Calculated properties

W2SSe3, sheet by HSE06@PBE -> calculated bandgap energy 2.19 eV